First-principles data

Ru(10-10)/LiH(100)
functional: r2SCAN+rVV10
remark: this method failed a lab check: work of separation
work of separation: 2.07 J/m²

LiOH(001)/BaSiF6(10-10)
functional: r2SCAN+rVV10
work of separation: 0.251 J/m²
shortest distance across: 2.02 Å
interface dipole: -1.38 eV

Pt(111)/Sc2C(0001)
functional: r2SCAN+rVV10
work of separation: 5.03 J/m²
shortest distance across: 2.54 Å
contact potential: 1.50 eV

Co2Si(100)/CaS(100)
functional: r2SCAN+rVV10
remark: this method failed a lab check: work of separation
work of separation: 1.59 J/m²

Fm-3m Pt(100) on P-3m1 La2O2Se(01-11)
functional: r2SCAN+rVV10
remark: this method failed a lab check: work of separation
work of separation: 1.79 J/m²

MgAl2O4(111)/hexagonal GaN(11-20)
functional: r2SCAN+rVV10
work of separation: 1.96 J/m²
shortest distance across: 1.79 Å
interface dipole: -1.84 eV

Im-3m Cs(110) on Pm-3m LaPd3(110)
functional: r2SCAN+rVV10
work of separation: 1.14 J/m²
shortest distance across: 3.25 Å
contact potential: -2.01 eV

F-43m BeS(110) on Fd-3m ZnAl2S4(110)
functional: r2SCAN+rVV10
work of separation: 0.555 J/m²
shortest distance across: 2.10 Å
interface dipole: 0.165 eV